Crystal, Case, Theory, Remark, Result
gas-phase reaction Pt(acac)2 + NH3 → Pt(NH2)(acac) + Hacac, acac: acetylacetonato, r2SCAN-D4//PBE0-D3(BJ), not checked against measurements, ΔH(298 K) of reaction 155.4 kJ mol⁻¹
gas-phase reaction SiH4 → SiH3 + H, -, optB88-vdW//PBE0-D3(BJ), not checked against measurements, enthalpy change for the reaction at 298 K 376.3 kJ mol⁻¹